Computed values

With hybrid DFT (HSE06), we obtain for LiAgF4 [C2/c] an ε_inf of 2.49, a wavenumber of the lowest optical phonon at the Γ point of 80 cm^-1 and a highest phonon frequency at Γ with the non-analytical term correction of 655 cm^-1.

With DFT (r2SCAN), we obtain for La1 O2 Rb1 [R-3m] an ε_inf of 3.53, a lowest optical phonon frequency of 63 cm^-1 and a phonon ω_max of 474 cm^-1.

Experiment gives SiO2 (phase not stated) an electronic permittivity of 2.37. With DFT (r2SCAN), we obtain for silicon(IV) oxide (SiO2) [Pmn2_1] an ε_inf of 2.14.

Calculations on Ba1 Br2 Cl4 [C2/m] with DFT (r2SCAN) yield an ε_inf of 3.62, a wavenumber of the lowest optical phonon at the Γ point of 35 cm^-1 and a highest phonon frequency at Γ with the non-analytical term correction of 297 cm^-1.

Calculations on Ga2 Pt1 Se4 [I4/m] with DFT (r2SCAN) yield an ε_inf of 8.50.

With DFT (r2SCAN), we obtain for germanous chloride (GeCl2) [P-3] an ε_inf of 4.16.

In experiments on CaWO4 (I41/a), the electronic permittivity is 3.65 (scheelite, in the basal plane). Calculations on CaWO4 [I41/a] with DFT (r2SCAN) yield an ε_inf of 3.61, a wavenumber of the lowest optical phonon at the Γ point of 85 cm^-1 and a highest phonon frequency at Γ with the non-analytical term correction of 925 cm^-1.

Calculations on B1 Be1 Na1 O3 [P6_3/m] with DFT (r2SCAN) yield an ε_inf of 2.51.

Calculations on Cs2 F3 Li1 [Cmcm] with DFT (r2SCAN) yield an ε_inf of 2.27, a wavenumber of the lowest optical phonon at the Γ point of -67 cm^-1 and a highest phonon frequency at Γ with the non-analytical term correction of 602 cm^-1.

Calculations on lithium borofluoride (LiBF4) [I4_1/amd] with DFT (r2SCAN) yield an ε_inf of 1.89, a wavenumber of the lowest optical phonon at the Γ point of 62 cm^-1, a highest phonon frequency at Γ with the non-analytical term correction of 1215 cm^-1 and a frequency ω for in-phase motion of lithium and its periodic copies of 232 cm^-1.

With hybrid DFT (HSE06), we obtain for Li2 O6 Te1 Ti1 [Pnn2] an ε_inf of 3.88, a wavenumber of the lowest optical phonon at the Γ point of 60 cm^-1 and a highest phonon frequency at Γ with the non-analytical term correction of 848 cm^-1.

With DFT (r2SCAN), we obtain for LiZnP [F-43m] an ε_inf of 8.77, a wavenumber of the lowest optical phonon at the Γ point of 233 cm^-1 and a highest phonon frequency at Γ with the non-analytical term correction of 427 cm^-1.

With DFT (r2SCAN), we obtain for dipotassium triselenide (K2Se3) [Cmc2_1] an ε_inf of 5.77.

With hybrid DFT (HSE06), we obtain for Br5 Li4 Sc1 Te1 [C2/m] an ε_inf of 3.98, a wavenumber of the lowest optical phonon at the Γ point of -100 cm^-1, a highest phonon frequency at Γ with the non-analytical term correction of 351 cm^-1, a max. principal BEC of Sc of 5.77 e and a maximum refractive index n over all polarization directions of 2.17.

With DFT (r2SCAN), we obtain for Li4Ba3SrF12 [Im-3m] an ε_inf of 2.46, a lowest optical phonon frequency of 66 cm^-1 and a highest phonon frequency at Γ with the non-analytical term correction of 518 cm^-1.

With DFT (r2SCAN), we obtain for Cl1 I1 Sn1 [Pnma] an ε_inf of 6.61.